Calculated properties

| Compound | System | Theory | Remark | ⁶⁷Zn quadrupole coupling constant (C_Q) [MHz] | EFG tensor asymmetry |
|---|---|---|---|---|---|
| melt-quenched amorphous InGaZnO4 (quench rate 3 K/ps) | Zn atom (bonded to 4 O; 3.95 Å from the defect) at an O vacancy (charge 0; the missing O was bonded to 2 Ga and 1 Zn; nearest metals Zn at 1.4 Å, Ga at 1.6 Å, Ga at 2.6 Å, Ga at 3.2 Å and Zn at 3.5 Å) | DFT-r2SCAN | such values missed their lab check; a learned potential made the glass | 37.9 | 0.15 |